MEAM (force field) predicts that D1a WNi4 (under uniaxial strain of +2.4% in the [110] direction) has a softest optical mode frequency at q = 0 (negative if unstable) of 182.0 cm^-1.

r2SCAN gives rhombohedral VTiCN [R3m] (2.5 GPa) a softest optical mode frequency at q = 0 (negative if unstable) of 191.1 cm^-1.

r2SCAN predicts that tetragonal Ta2Ti2GeSi [P4mm] has a softest optical mode frequency at q = 0 (negative if unstable) of 75.90 cm^-1.

PBEsol gives trigonal Ga6N5As [P31m] a softest optical mode frequency at q = 0 (negative if unstable) of 110.5 cm^-1.